First-principles data

crystal, system, method, remark, result
N out-diffusion at the Mo(111) surface, "N coverage 9.7 atoms/nm² (5 per cell), most weakly bound atom moving from its most stable subsurface site (depth ≤ 2.15 Å) to its most stable surface site, the rest staying adsorbed", r²SCAN+rVV10 + harmonic transition-state theory on rescaled rev-vdW-DF2 geometries and vibrations, "not checked against measurements; the layer reconstructs the surface, and other reconstructions may be lower; metastable, as a structure with one of the layer's atoms under the surface lies lower; a whole plane shifted sideways, so it may depend on the slab's size; rough, as the saddle is mainly a motion of other atoms; the saddle leads to a state with another adatom moved", log₁₀ rate constant (s⁻¹) at 200 °C -0.4; log₁₀ rate constant (s⁻¹) at 300 °C 1.9; log₁₀ rate constant (s⁻¹) at 400 °C 3.6
porous organosilica glass (SiCOH) with Me/Si = 2/3 (simulation cell: Si27C18O45H54), "reaction Si-O + CH3OH → Si-OCH3 + H-O of one molecule with one Si-O bond, one bond chosen as representative, 1.61 Å long, coordination 4 O at the attacked Si and 2 Si at the leaving O, angle at that O 143°", transition-state theory on r²SCAN+rVV10, "not checked against measurements; the glass is a bond-switching model; may be several orders of magnitude too high; the highest of 2 saddles; rough, as the saddle's unstable mode wasn't resolved; no tunnelling or back reaction", "common logarithm of the rate constant in s⁻¹ at T = 25 °C, given a molecule neighboring the bond -18.1; log10 per-bond rate (s⁻¹, equilibrated with 1 bar of gas, 25 °C) -18.2"
inward F diffusion step at the TiSi(210) surface terminated by Si and Ti, "axes b < c < a, the most weakly bound atom of an adsorbed layer of 10.3 F atoms/nm² (10 per cell), with the others left on the surface, from its most stable site on the surface to that up to 2.15 Å deep", r²SCAN+rVV10 + harmonic transition-state theory on rescaled rev-vdW-DF2 geometries and vibrations, "not checked against measurements; metastable, as a structure with a displaced host atom lies lower", log₁₀ rate constant (s⁻¹) at 200 °C -14.3; log₁₀ rate constant (s⁻¹) at 300 °C -9.6; log₁₀ rate constant (s⁻¹) at 400 °C -6.3
N migration at Ru(10-11) (toward the bulk), "3 N adatoms per cell (4.5 per nm²), the least tightly bound one going from its lowest-energy adsorbed state to its lowest-energy absorbed state up to 2.15 Å deep, the rest staying on the surface", r²SCAN+rVV10 + harmonic transition-state theory on rescaled rev-vdW-DF2 geometries and vibrations, not checked against measurements, log₁₀ rate constant (s⁻¹) at 200 °C -6.5; log₁₀ rate constant (s⁻¹) at 300 °C -3.1; log₁₀ rate constant (s⁻¹) at 400 °C -0.7
inward migration of F at the RuAl(100) surface with Al termination, "7 F adatoms per cell (9.8 per nm²), the least tightly bound one going from its lowest-energy adsorbed state to its lowest-energy absorbed state up to 2.15 Å deep, the rest staying on the surface", BEEF-vdW + harmonic transition-state theory on rescaled rev-vdW-DF2 geometries and vibrations, "not checked against measurements; rough, as the saddle is mainly a motion of other atoms; the saddle leads to a state with another adatom moved", log₁₀ rate constant (s⁻¹) at 200 °C -14.0; log₁₀ rate constant (s⁻¹) at 300 °C -9.4; log₁₀ rate constant (s⁻¹) at 400 °C -6.1
H diffusing outward at the Ni(100) surface in the ferromagnetic state, "1.8 H/nm², subsurface (≤ 2.15 Å deep) → surface, most stable site of each, w/o tunneling", r²SCAN+rVV10 + harmonic transition-state theory on rescaled rev-vdW-DF2 geometries and vibrations, the same calculation in rev-vdW-DF2 missed its lab check, log₁₀ rate constant (s⁻¹) at 200 °C 8.8; log₁₀ rate constant (s⁻¹) at 300 °C 9.5; log₁₀ rate constant (s⁻¹) at 400 °C 10.1
inward hopping of F at the Si termination of tetragonal MoSi2(112), "4 F adatoms per cell (4.8 per nm²), the least tightly bound one going from its lowest-energy adsorbed state to its lowest-energy absorbed state up to 2.15 Å deep, the rest staying on the surface", BEEF-vdW + harmonic transition-state theory on rescaled rev-vdW-DF2 geometries and vibrations, not checked against measurements; the highest saddle may be that of a move along the surface; the saddle leads to a state with a displaced host atom, log₁₀ rate constant (s⁻¹) at 200 °C -38.8; log₁₀ rate constant (s⁻¹) at 300 °C -29.8; log₁₀ rate constant (s⁻¹) at 400 °C -23.5
gas-phase reaction CH3CH2N(CH3)CH3 → HN(CH3)2 + C2H4, -, transition-state theory on ωB97M(2)//PBE0-D3(BJ) with Lindemann falloff, the same calculation in ωB97M-V missed its lab check on main-group rates, "log10 k(T, p) in s⁻¹ for T = 300 °C, p = 100 Pa, bath gas N2 -11.7"
inward diffusion of H at the Al-terminated NiAl(100) surface, "1.5 H atoms/nm², from its most stable site up to 2.15 Å deep to that 2.15 to 4.3 Å deep, no tunneling", RPBE + harmonic transition-state theory on rescaled rev-vdW-DF2 geometries and vibrations, not checked against measurements, log₁₀ rate constant (s⁻¹) at 200 °C 8.9; log₁₀ rate constant (s⁻¹) at 300 °C 9.6; log₁₀ rate constant (s⁻¹) at 400 °C 10.2
outward H diffusion at the mixed Si/Ti-terminated (131) surface of C54-TiSi2, "axes a < b < c, 1.4 H atoms/nm², from its most stable site up to 2.15 Å deep to that on the surface, no tunneling", BEEF-vdW + harmonic transition-state theory on rescaled rev-vdW-DF2 geometries and vibrations, not checked against measurements, log₁₀ rate constant (s⁻¹) at 200 °C 11.6; log₁₀ rate constant (s⁻¹) at 300 °C 11.9; log₁₀ rate constant (s⁻¹) at 400 °C 12.1
H out-diffusion at the Ti(0001) surface, "1.9 H/nm², subsurface (≤ 2.15 Å deep) → surface, most stable site of each, w/o tunneling", r²SCAN+rVV10 + harmonic transition-state theory on rescaled rev-vdW-DF2 geometries and vibrations, "the same calculation in rev-vdW-DF2 missed its lab check; magnetic, but relaxed without spin", log₁₀ rate constant (s⁻¹) at 200 °C 8.9; log₁₀ rate constant (s⁻¹) at 300 °C 9.7; log₁₀ rate constant (s⁻¹) at 400 °C 10.2
inward migration of P at the ZrSi2(021) surface with Si termination, "b > a > c, P at 1.6 atoms per nm², from the best surface site into the best site within the top 2.58 Å", BEEF-vdW + harmonic transition-state theory on rescaled rev-vdW-DF2 geometries and vibrations, "not checked against measurements; rough, as the saddle is mainly a motion of other atoms; the saddle leads to a state with a displaced host atom", log₁₀ rate constant (s⁻¹) at 200 °C -31.0; log₁₀ rate constant (s⁻¹) at 300 °C -23.4; log₁₀ rate constant (s⁻¹) at 400 °C -18.1